First-principles data

formula & symmetry & theory & result \\
\hline
Sr$_{3}$SnCl$_{8}$ & I4/mmm & r²SCAN+rVV10 & CBM effective mass 1.10 mₑ \\
Pd$_{2}$Zn$_{3}$Al & C2/c & DFT (r2SCAN) & ε″ (interband, 3 eV) 12; ε″ (interband, 5 eV) 7.0 \\
Tl$_{3}$LaTb$_{2}$Se$_{6}$ & C2/m & r²SCAN+rVV10 & energy separation between the two highest valence bands 1.01 eV \\
MnNiP & Pnma & DFT (r2SCAN) & partial DOS of Mn 3d states at E$_{F}$ per eV and Mn atom 0.46; partial DOS of Ni 3d states at E$_{F}$ per eV and Ni atom 0.44; partial DOS of P 3p states at E$_{F}$ per eV and P atom 0.27 \\
Mg$_{16}$Al$_{12}$Ge & R3m & DFT (r2SCAN) & resistivity–mean free path product along the worst axis 23.5 ×10⁻¹⁶ Ω m² \\
SrCaSmBiO6 & P-1 & DFT (r2SCAN) & V/N 14.8 Å³ per atom \\
CaGaAl$_{2}$ & Pnma & DFT (r2SCAN) & nearest-neighbour Ga–Al distance 2.50 Å; nearest-neighbour Ca–Ga distance 3.14 Å \\
C22H8F8I4 & P-1 & hybrid DFT (HSE06) & theoretical lowest direct bandgap 3.88 eV; bandgap calculated with spin–orbit coupling (SOC) 3.81 eV; theoretical smallest same-k valence-to-conduction gap with SOC 3.88 eV \\
Ca$_{3}$Fe$_{2}$Hf$_{2}$SiO$_{12}$ & I4$_{1}$/acd & r²SCAN+U & theoretical VBM–CBM gap 3.27 eV \\
TaNi$_{9}$Ga$_{2}$ & P4/mmm & DFT (r2SCAN) & electronic density of states at the Fermi level N(E$_{F}$) 0.48 per eV per atom \\
Mo5Al22 & Fdd2 & DFT (r2SCAN) & partial DOS of Mo 4d states at E$_{F}$ per eV and Mo atom 0.34; partial DOS of Al 3p states at E$_{F}$ per eV and Al atom 0.070 \\
Cs2Y2ZrSe6 & C2/m & r²SCAN+rVV10 & nearest-neighbour Zr–Se distance 2.72 Å; nearest-neighbour Y–Se distance 2.85 Å; nearest-neighbour Cs–Se distance 3.55 Å \\